DFT results

| Compound | Symmetry | System | Theory | Remark | Result |
|---|---|---|---|---|---|
| CeTeCl | - | slab cut parallel to the (001) plane, ~8 Å thick | HSE12s | - | magnetization M 0.33 μB/atom |
| cubic perovskite TlMnCl3 | Pm-3m | Fe substituting for Mn, 1 in 6 | r2SCAN meta-GGA | - | unit-cell parameter a 4.989 Å; average bond length at the dopant site (6 nearest neighbors) 2.463 Å; change in average atomic volume -0.852 % |
| tetragonal FrLiPo | P4/nmm, #129 | (1 0 0) face, 15.4 Å slab | HLE17 | - | conduction band minimum below the vacuum level 2.29 eV |
| trigonal ordered InP0.375As0.625 | P3m1, #156 | mercury atom occupying an indium lattice site (Hg_In) (site 3 of 8), substituted fraction x = 1/24 | HSE06 hybrid DFT | doubtful: it includes the strain energy of another functional's geometry | substitution energy 1.53 eV |